Computed values

1. rock-salt PbTe [Fm-3m], (001) face, 13.1 Å slab: GGA-PBEsol CBM depth below vacuum 3.39 eV; vs lab value: PbTe (cubic, Fm-3m): electron affinity = 4.6 eV (298 K)
2. Mg2SSe [C2/m], point defect Br_S, -2.4% (11-20) biaxial strain ({110} of the parent cubic lattice), 1 out of 9 replaced: DFT-LDA (remark: doubtful) substitution energy E_sub 1.46 eV
3. melilite-type La2Si3N4O3, (100) face, 3.9 Å slab: WC VBM depth below vacuum 4.51 eV
4. beta-NiAl, (110) face, 12.1 Å slab: EAM (force field) surface energy σ 1.07 J/m2
5. Bi4S3Se3 [C2/m], two-dimensional structure, 1-layer-thick film: PBE+D3(BJ) ⟨dNN⟩ 2.804 Å, thickness t measured between outermost atomic centres 7.120 Å, cell parameter a 4.055 Å, unit cell dimension b 7.015 Å
6. face-centered cubic Al, (111) face, 9.2 Å slab: rSCAN surface energy σ 0.90 J/m2; vs lab value: Al (Fm-3m): mean surface energy = 1.08 J/m² (solid at melting point)
7. dolomite CaMgC2O6 [R-3], point defect Ga_C, on 1 of 8 sublattice sites: mBJ calculated maximum bandgap in the neighbourhood of the Fermi energy 6.142 eV, calculated HOMO-LUMO gap 0.000 eV
8. Ti2N2ClBr [Pmm2], sheet, 2 layers: PBE+D3(BJ) cleaving energy 0.30 J/m2
9. SnGeS2Se2 [Pm]: PBE+D3(BJ) atomic volume 22.4 A^3/atom
10. intermetallic PtAuSn8 [C222], (100) face, 12.9 Å slab: optB86b-vdW (remark: doubtful: the cells may differ in a second way, such as a distortion that only some of them made, so their differences needn't come from the stated change) vacuum work function 4.33 eV
11. cubic Laves phase HfFe2, neutral point defect V_Hf, supercell of 24 atoms: GGA-PBE average outward displacement of the defect's nearest neighbors -0.037 Å, maximum atomic displacement in the host lattice 0.264 Å
12. HgZnSeTe [P3m1]: r2SCAN meta-GGA atomic volume 29.0 A^3/atom
13. CsCNO [Pnma]: GGA-PBEsol formation energy -1.01 eV atom⁻¹
14. alpha-MoCl3 [C2/m], two-dimensional structure, 1-layer-thick film: rev-vdW-DF2 maximum atom-resolved spin moment 0.796 Bohr magnetons
15. tungsten chromium nitride WCrN2 [I4mm], (110) face, 3.9 Å slab: GGA-PBE (remark: doubtful: the k-mesh, or the interpolation on it, may be too coarse) average DOS within approximately ±0.2 eV of the Fermi level 0.504 states/eV per atom
16. intermetallic ScPdZnAl [F-43m], (110) face, 9.0 Å slab: GGA-PBE vacuum work function 4.05 eV